Calculated properties

formula; symmetry; system; functional; result
chalcopyrite magnesium silicon arsenide(1 1 0) surface; I4̄2d, tetragonal; -; the study of adsorption in HSE06+D4 (starting from r2SCAN's structures); adsorption energy E_ads of CO calculated using HSE06 with the D4 dispersion correction -0.60 eV
CaNi6Zn6; Immm; -; r2SCAN; theoretical bandgap 0.0 eV
FeNiP; P6̄2m, hexagonal; -; r2SCAN; "rigidity modulus 78 GPa; Young's modulus E 202 GPa"
La₂MgMoO₆; P1̄, triclinic; -; r2SCAN+U; "ρ_calc 6.47 g/cm^3; ΔE vs. competing phases -8 meV/atom"
Rb4SrI6; R-3c; (12-32) surface; r2SCAN+rVV10; E_surf 0.2 J m⁻²
tetragonal GeS2; I-42d; -; r2SCAN; electronic dielectric permittivity ε_el (r2SCAN meta-GGA) 5.53
MoTe₂ (molybdenum ditelluride); P2₁/m, monoclinic; -; r2SCAN+D4; "energy of exfoliation 18.4 meV/Å^2; exfoliation energy per unit area without the van der Waals term 4.02 meV/Å^2"
double perovskite tricalcium tungstate; -; -; r2SCAN; "ρ_calc 5.17 g/cm^3; ΔE vs. competing phases 8 meV/atom; cohesion energy 6.19 eV/atom"
Mg3Nb6O11; P-3m1; neutral O vacancy; HSE06; ΔM_tot per vacancy 0.00 μB
CaPb3Te4; R-3m; -; r2SCAN; atomic volume 34 A^3/atom
AlGeTe₃; R3̄, rhombohedral; -; HSE06; heat of formation -0.3 eV/atom
Fe6Ga5; C2/m; (100) surface; r2SCAN; E_surf 1.7 J m⁻²
Cu₂Rb₂S₄Zr; P4₂/mcm, tetragonal; -; r2SCAN+rVV10; atomic volume 24 A^3/atom
half-Heusler CoNbSb; -; -; r2SCAN+rVV10; heat of formation -0.2 eV/atom
MoTi₃V(1 1 2̄) surface; C2/m, monoclinic; -; r2SCAN; E_vac − E_F 4.0 eV
As₂SeTe₂; R3̄m, rhombohedral; -; HSE06+D3; atomic volume 25 A^3/atom